Simulation summary

At the PBEsol level, GdTi2Ir2 intermetallic (space group #69) shows a longitudinal speed of sound in a polycrystal of 4.245 km/s, a transverse speed of sound in a polycrystal of 1.779 km/s and an elastic Debye temperature of 225.0 K.
At the PBEsol level, Ge2SnSiO8 (space group Imm2) shows a longitudinal speed of sound in a polycrystal of 8.106 km/s, a transverse speed of sound in a polycrystal of 4.529 km/s and an elastic Debye temperature of 703.5 K.